Computed values

| Formula | Case | Functional | Calculated direct gap E_g,dir [eV] |
|---|---|---|---|
| GeBi₂Te₄ | two-dimensional (2D) nanosheet, -1% in-plane biaxial strain | DFT-PBEsol | 0.725 |